Calculated properties

ordered W$_{0.5}$Mo$_{0.5}$Te$_{2}$ [No. 51]
functional: r2SCAN
remark: doubtful
CBM effective mass: 0.97 mₑ